Simulation summary

formula & space group & method & result \\
\hline
Zr₃NiSi₄ & Pm & PET-OMat-S (machine-learned potential) & V/N 16.6 A^3/atom \\
Ru₅Rh & P6̄m2 & r²SCAN & density of states within about 0.2 eV of the Fermi energy 0.851 states/eV per atom \\